First-principles data

formula  symmetry  system  method  remark  result
SiO2 (amorphous, 4.1 surface OH per nm²)  -  N atom (in a molecule with no bond to the surface; bonded to 2 C and Sn; accepting an H bond from O) of intact adsorbed Sn(NMe2)4, adsorbed at an areal density of 0.69/nm²  r2SCAN+rVV10  one small patch, and a learned potential made the glass; the surface is metastable, as it has a lower form; at best metastable, as a reacted form is lower  bond length N-C 1.47 Å; bond length N-Sn 2.10 Å; hydrogen-bond length from H to its acceptor (accepted from O) 1.43 Å; height above the adsorbate-free surface's top heavy atom 1.5 Å
unsupported (010) nanosheet comprising 6 cationic layers of orthorhombic Pca21-HfO2  -  P ∥ c, 4 H2O(ads) per face, 26 Å² cell  r2SCAN+rVV10  not checked against measurements  energy relative to the bulk monoclinic (P21/c) phase and free H2O at 0 K -242.8 meV per cation; energy of the crystal that it was cut from relative to the bulk monoclinic (P21/c) phase 44.8 meV per cation
alpha-Al2O3  R-3c  native O interstitial, charge -2, C2 symmetry, local vibrational mode: the 2nd highest of 2, mostly of atoms other than the defect's O  HSE06 at r2SCAN's lattice  its lab check passed, but had no case like this  harmonic wavenumber (80-site cell, one k-point) 946 cm-1
clean Rh(111)  -  Co atom (in C10H10Co2O4; bonded to 4 C and H, and to 2 Rh of the surface) of reacted dicobalt hexacarbonyl tert-butylacetylene (split into C10H10Co2O4 (on Rh) and 2 × CO (on Rh)), adsorbed at an areal density of 1.01/nm²  r2SCAN on r2SCAN+rVV10 geometries  other products may be lower  Bader charge of Co (ground state) 0.55 e; Bader charge of Co (with the core hole, counting its charge) 0.40 e; adsorbate's gain of Bader electrons with the core hole (which overstates the charge transfer) 0.98
bare a-InGaZnO4  -  surface In atom (bonded to 4 O, and to Cl of the adsorbate; 1.0 Å below the adsorbate-free surface's top heavy atom) beside intact adsorbed InCl3, adsorbed at an areal density of 0.86/nm²  HSE06 ΔSCF on r2SCAN+rVV10 geometries  its lab check passed, but had no case like this; one small patch, and a learned potential made the glass; its calibration, in a metal, may not carry over  core-level In 3d5/2 binding energy (from the vacuum level of the adsorbate-free surface, calibrated to one measured line) 450.51 eV
Langmuir–Hinshelwood reaction O* + H2O* → 2 OH* on Cu(111)  -  -  harmonic transition-state theory on r2SCAN+rVV10//rev-vdW-DF2  the same calculation in rev-vdW-DF2 missed its lab check on barriers  log10 of the backward rate constant in s⁻¹ (300 °C, per site at unit coverages) 7.5
clean Mo(110)  -  O atom (bonded to H and C, and to 2 Mo of the surface) of intact adsorbed iPrOH, adsorbed at an areal density of 0.89/nm²  PBEsol ΔSCF on r2SCAN+rVV10 geometries  not checked against measurements  core-level O 1s binding-energy shift (relative to O bonded to H and C in gaseous iPrOH, after adding the adsorbate-free surface's work function) -0.08 eV
Si(111) surface covered with adsorbed hydrogen  -  reaction GaCl3(g) + H* → GaCl2* + HCl(g) (exchange with a surface group; the two bonds swap partners) at a surface Si atom, surface cell area 1.15 nm²  transition-state theory on ωB97M-V//r2SCAN+rVV10 with a CCSD(T) cluster correction  not checked against measurements  log10 of the rate of crossing the barrier in s⁻¹ (from the gas at 1 Torr, per free site, 400 °C) -5.5; log10 of the rate of crossing the barrier in s⁻¹ (from the gas at 1 Torr, per free site, 600 °C) -3.7; log10 of the rate of crossing the barrier in s⁻¹ (from the gas at 1 Torr, per free site, 800 °C) -2.4; log10 of the rate of crossing the barrier in s⁻¹ (from the gas at 1 Torr, per free site, 1000 °C) -1.6; log10 of the rate constant of crossing the barrier in s⁻¹ (from the adsorbed state, 400 °C) 1.6; log10 of the rate constant of crossing the barrier in s⁻¹ (from the adsorbed state, 600 °C) 4.2